{"compound": "a free-standing (101) film of 6 cation layers cut from polar orthorhombic (Pmn21) HfO2", "system": "indexed on a 3.4 × 5.1 × 3.8 Å cell, 1×2 cell, with 1 × (O²⁻ added on the positive face and O²⁻ taken off on the negative face) per 52 Å² cell", "method": "r2SCAN+rVV10", "remark": "not checked against measurements", "polymorph energy of the bulk from which the slab was cut, measured from the monoclinic (P21/c) bulk [meV per cation]": 109.9}
{"compound": "α-cristobalite SiO2(101) surface with 4.9 single silanol groups per nm²", "system": "O atom (in C4H15HfN2O3Si; bonded to H and Hf; one of 2 alike) of the adsorbed product of the step Hf-O-H* + SiH(NMe2)3 → Hf-O-SiH(NMe2)2* + HNMe2 (earlier: HfCl4 binds at O-H and loses Cl as HCl, then H2O replaces the grafted group's Cl with OH, releasing HCl (three times)), coverage 0.61 per nm²", "method": "HSE06 ΔSCF on r2SCAN+rVV10 geometries", "remark": "not checked against measurements; the product may have lower forms", "O 1s binding energy shift relative to O bonded to 2 H in gas-phase H2O [eV]": -2.34}
{"compound": "monoclinic zirconium(IV) oxide", "space_group": "P2_1/c, #14", "system": "defect pair of Zr-site Si and a Zr vacancy, in the lowest form on its migration path", "method": "HSE", "remark": "a rival form or path lies close; not checked against measurements", "charge-state -4 relaxation volume, Fermi level pinned to the valence band edge [Å3]": 8.2, "V_rel (q = -4, EF = CBM) [Å3]": 10.5}
{"compound": "titanium trialuminide", "space_group": "I4/mmm, #139", "system": "(211)-oriented surface, outer planes as cut: Al/Ti/Al/Al at depths of 0.0/0.4/0.8/1.3 Å, axes: 3.8 × 3.8 × 8.6 Å", "method": "r2SCAN+rVV10//rev-vdW-DF2", "remark": "not checked against measurements", "specific surface energy (at mid-range chemical potentials) [J m⁻²]": 2.20}
{"compound": "InGaZnO4 (amorphous, quench rate = 270 K/ps)", "system": "O atom (bonded to 1 In and 3 Zn at 1.88 to 2.16 Å), defect-free, quenched sample 4", "method": "HSE06 on r2SCAN geometries", "remark": "such values missed their lab check; a learned potential made the glass", "¹⁷O NMR quadrupolar coupling parameter C_Q [MHz]": 2.49}
{"compound": "GeCl5(H2O)⁻ (aq)", "system": "octahedral, singlet", "method": "B3LYP-D4/C-PCM with no outer waters", "O–H bond length of the H with the most positive partial charge [Å]": 0.974, "E_ZPE [kJ/mol]": 80.9, "CN(Ge)": 6}
{"compound": "gaseous ZrCl3(OCH2CF3)", "system": "name: trichloro(2,2,2-trifluoroethoxo)zirconium", "method": "B2GP-PLYP-D3(BJ)//ωB97X-D3(BJ)", "remark": "not checked against measurements", "ionisation energy (vertical) [eV]": 11.80, "adiabatic ionization energy (AIE) including structural rearrangement of the cation [eV]": 10.59, "vertical EA [eV]": 0.39, "electron affinity E(optimized neutral) − E(optimized anion) [eV]": 1.23, "negative-ion vertical detachment energy [eV]": 2.21}
{"compound": "dimerized Si(100)-(2×1) surface saturated with one Cl atom per dimer atom", "system": "reaction PH2(tBu) → PH(tBu)* + H* (opening one of the surface's Si-Si bonds; PH2(tBu) = (tert-butyl)phosphine), 1.18 nm² cell, gas at 10 Pa", "method": "transition-state theory on HSE06-D3(BJ)//r2SCAN+rVV10", "remark": "r2SCAN+rVV10 missed its lab check on sticking probabilities; the product can fall back, so it assumes a further step that takes 1 s; with estimated vibrations", "log10 of the net turnover frequency in s⁻¹ at 150 °C, neglecting competing reactions": -17.9, "log10 of the net turnover frequency in s⁻¹ at 250 °C, neglecting competing reactions": -17.3, "log10 of the net turnover frequency in s⁻¹ at 350 °C, neglecting competing reactions": -16.8, "log10 of the net turnover frequency in s⁻¹ at 450 °C, neglecting competing reactions": -16.5}
{"compound": "O interstitial solute at the 86° (8 -9 1 5)/(4 -3 -1 -15) asymmetric GB in hcp-Ru", "system": "site ranked 2 of 143 from the most stable by a learned potential, 0.97 solute atoms per nm²", "method": "r2SCAN + Landauer transport", "remark": "this method missed its lab check on pure metals' clean boundaries", "ΔRA relative to the clean boundary [fΩ m²]": 0.032, "resistance-area product [fΩ m²]": 0.846, "electron reflection coefficient R (mean), (8 -9 1 5) side incidence [%]": 55.2, "electron reflection coefficient R (mean), (4 -3 -1 -15) side incidence [%]": 61.0, "conductance per area from the Landauer formula [×10¹⁵ S/m²]": 0.6871}
{"compound": "a single Ru adatom on Mo(110) with Mn in a quarter of its top layer", "method": "GGA-PBEsol", "remark": "not checked against measurements; a lower route may have been missed; the added element's arrangement is assumed", "minimum activation energy for surface diffusion by hopping [eV]": 0.813}
{"compound": "3C-carborundum", "space_group": "F-43m, #216", "system": "Si-site Ir, charge +1", "method": "GGA-PBEsol", "remark": "from a small supercell, whose images affect the defect strongly", "direction-independent on-site spring constant k of iridium [eV/Å²]": 22.6}
{"compound": "otherwise H-covered Ge(110)", "system": "reaction GeH3CH3(g) → GeH2CH3* + H* (dissociative adsorption) at two bonded surface atoms (bare Ge and bare Ge), 1.36 nm² cell", "method": "r2SCAN+rVV10", "remark": "not checked against measurements", "energy of adsorption before reaction, with negative values for bound states [eV]": -0.47, "reaction energy relative to the separated reactants [eV]": -1.74}
{"compound": "iPr-amd adsorbed on Cu(111)", "system": "iPr-amd: N,N'-diisopropylacetamidinate", "method": "RPBE//rev-vdW-DF2", "remark": "the same calculation in rev-vdW-DF2 missed its lab check", "formation energy taking CH4(g), NH3(g) and H2(g) as reference states [eV]": 9.35}
{"compound": "zinc monoxide", "system": "O-site P, charge 0, spin 1/2, about C1 symmetry, nucleus: O with 4 Zn at 1.97 to 1.98 Å, 3.22 Å from the atom with the most spin", "method": "DD-PBE0 on HSE06 geometries", "isotropic hyperfine interaction with the oxygen-17 nucleus [MHz]": -24.6, "b(¹⁷O) in A∥ = a + 2b [MHz]": -9.87, "oxygen-17 quadrupole coupling constant (QCC) [MHz]": -0.75, "∫(ρ↑ − ρ↓) dV over the atom's Voronoi cell [electrons]": 0.062}
{"compound": "the transition state of the gas-phase reaction CH3C(O)OH + SiH(OSiH3)3 → H2 + Si(OSiH3)3(OC(O)(CH3))", "system": "singlet path; second reactant: a molecular model of a hydride; surface modeled: silica", "method": "ωB97X-D3(BJ)", "absolute frequency of the imaginary mode [cm-1]": 477, "q_Hirshfeld (first reactant fragment) [e]": 0.23}
{"compound": "aluminium arsenide", "system": "interstitial H atom", "method": "HSE", "shortest H–As bond length, q = +1 [Å]": 1.52}
{"compound": "HfO2 (polar orthorhombic Pca2₁) doped with Sr on 3.12% of the cation sublattice and charge-balanced by vacancies on 1.56% of O sites", "system": "(111) film at -2% biaxial strain, one quasi-random Hf31SrO63 cell, uniform polarization reversal through the tetragonal structure", "method": "r2SCAN+rVV10", "remark": "the tetragonal structure is distorted", "anion switching displacement relative to the cations (mean) [Å]": 0.562, "anion effective charge Z_eff averaged over its displacement [e]": -1.95}
{"compound": "a free-standing (101) film of 6 cation layers cut from tetragonal (P42/nmc) Hf0.5Zr0.5O2", "system": "indexed on a 3.6 × 3.6 × 5.2 Å cell, Hf and Zr in alternate planes, bare, doped with 1 Ti for Hf per 45 Å² cell, dopants in the middle layers", "method": "r2SCAN on r2SCAN+rVV10 geometries", "remark": "not checked against measurements", "ΔE_sol (host + rutile TiO2 → doped host + monoclinic HfO2) [eV per Ti]": 0.158, "absolute change on doping in the vacuum-level difference between the two faces [eV]": 0.02}
{"compound": "Pt(MeCp)Me3 adsorbed on bare Rh(111)", "system": "coverage 1.01 per nm², intact", "method": "rev-vdW-DF2", "remark": "partly dissociated, with a bond stretched by over 18%", "shortest adsorbate–surface Pt–Rh distance [Å]": 2.60}
{"compound": "the gas-phase dissociative electron attachment e⁻ + YH2(OH) → YH(OH) + H⁻", "method": "PBE0-D3(BJ)//ωB97X-D3(BJ)", "remark": "not checked against measurements", "thermochemical threshold at 0 K [eV]": 2.26}
{"compound": "a-InGaZnO (In:Ga:Zn = 2:1:1)", "system": "Zn atom (neighbours O at 1.94, 1.98 and 1.98 Å; H at 1.61 Å; nearest metal Zn at 2.82 Å; 1.61 Å from the defect) at interstitial H (charge -1; as H on metal; nearest metals Zn at 1.6 Å, Zn at 1.7 Å, In at 2.6 Å, Ga at 2.9 Å and Zn at 3.2 Å)", "method": "LAK ΔSCF on r2SCAN geometries", "remark": "not checked against measurements; a learned potential made the glass; usually not the lowest form at this charge; includes a lasting rearrangement of the glass; without the cell's charged background, about 0.2 eV higher per unit of positive charge", "Zn 2p core-level binding energy shift relative to the Zn average in the defect-free film [eV]": 0.22}
{"compound": "ruthenium–antimony neutral-atom pair in isolation", "system": "lowest electronic state found, relative to the separate atoms", "method": "scalar-relativistic LDA", "remark": "not checked against measurements", "interaction energy at a separation of 0.35 Å [eV]": 8634.2, "interaction energy at a separation of 0.4 Å [eV]": 5937.5, "interaction energy at a separation of 0.45 Å [eV]": 4274.2, "interaction energy at a separation of 0.5 Å [eV]": 3177.3, "interaction energy at a separation of 0.6 Å [eV]": 1814.2, "interaction energy at a separation of 0.7 Å [eV]": 1037.9}
{"compound": "charge-compensated Ta-doped monoclinic HfO2 (P21/c) with Ta on 12.5% of the metal sites and metal vacancies on 3.12% of the metal sites", "system": "stress-free, one quasi-random Hf27Ta4O64 cell", "method": "HSE", "mean static dielectric constant at fixed strain": 17.9, "lowest eigenvalue of the clamped static dielectric tensor": 15.0, "middle eigenvalue of the static dielectric tensor at fixed strain": 18.6, "ε_max^S (static, largest principal value)": 20.2}
{"compound": "gas-phase reaction MoO2Br2 → MoO2Br + Br", "method": "a collision-limit estimate on r2SCAN-D4//PBE0-D3(BJ)", "remark": "not checked against measurements", "log₁₀ of the upper-bound high-pressure-limit rate coefficient in s⁻¹ at 200 °C": -23.1, "log₁₀ of the upper-bound high-pressure-limit rate coefficient in s⁻¹ at 300 °C": -16.0, "log₁₀ of the upper-bound high-pressure-limit rate coefficient in s⁻¹ at 400 °C": -11.1}
{"compound": "gaseous Si(vinyl)F3", "system": "name: trifluoro(vinyl)silane", "method": "ωB97M-V without VV10//ωB97X-D3(BJ)", "permanent dipole moment (PDM) [D]": 2.62}
{"compound": "amorphous Al2O3 with 7.2 OH per nm²", "system": "tetrakis(dimethylamido)hafnium adsorbed on a full inhibitor layer of (dimethylamino)trimethylsilane (bound by SiMe3(NMe2) + H* → SiC3H9* + C2H7N; 2.7 per nm²), 1.11 nm² cell, gas at 10 Pa", "method": "transition-state theory on optB88-vdW//r2SCAN+rVV10", "remark": "not checked against measurements; one patch of a glass that a learned potential made; the slab has a lower form; with estimated vibrations", "log10 of the equilibrium fractional coverage by the intact molecule at 250 °C, ignoring reactions": -5.9}
{"compound": "HfO2 in the orthorhombic Pbcn structure with 6.25% Ti substitution on the cation sublattice", "system": "stress-free, one quasi-random Hf30Ti2O64 cell", "method": "GGA-PBEsol", "remark": "not checked against measurements", "pseudocubic lattice parameter, shortest axis [Å]": 4.885, "intermediate pseudocubic lattice constant [Å]": 5.177, "longest pseudocubic lattice constant [Å]": 5.699}
{"compound": "SiI3CH3(ads) → SiI2CH3(ads) + I(ads) on Si-terminated tetragonal MoSi2(112)", "method": "rev-vdW-DF2", "remark": "not checked against measurements", "ΔE_rxn (species adsorbed separately) [eV]": -1.47}
{"compound": "the reaction SiH2F2* → SiHF2* + H* on W(110)", "method": "rev-vdW-DF2", "remark": "this method missed its lab check; it probably has a faster way to split", "barrier height from the adsorbed reactant to the transition state [eV]": 0.06, "transition-state energy referenced to the vapour-phase reactant [eV]": -2.21}
{"compound": "gas-phase reaction Hf(CH3)2Cp2 + Si(OH)(CH3)(OSiH3)2 → Hf(OSi(CH3)(OSiH3)2)(CH3)Cp2 + CH4", "system": "second reactant: a molecular model of a silanol beside a methyl; surface modeled: a low-k organosilicate", "method": "PBE0-D3(BJ)//ωB97X-D3(BJ)", "remark": "not checked against measurements", "enthalpic barrier at 298 K from infinitely separated reactants along the singlet reaction path [kJ/mol]": -3.2}
{"compound": "the reaction IrO(CH2CHCHCH2)* → Ir(CH2CHCHCH2)* + O* on Ir(111)", "method": "rev-vdW-DF2", "remark": "this method missed its lab check", "barrier height from the adsorbed reactant to the transition state [eV]": 0.48}
{"compound": "5-layer stack of MoS2 in AbA CaC BcB AbA BaB stacking", "system": "sites lettered from the bottom, anions in capitals", "method": "HSE06 on r2SCAN+rVV10 geometries", "remark": "not checked against measurements", "difference in mean electrostatic potential at the atomic sites (layer 2 minus layer 1, counted from the bottom) [mV]": 57.0, "difference in mean electrostatic potential at the atomic sites (layer 3 minus layer 2, counted from the bottom) [mV]": 51.7, "difference in mean electrostatic potential at the atomic sites (layer 4 minus layer 3, counted from the bottom) [mV]": 50.3, "difference in mean electrostatic potential at the atomic sites (layer 5 minus layer 4, counted from the bottom) [mV]": -6.7}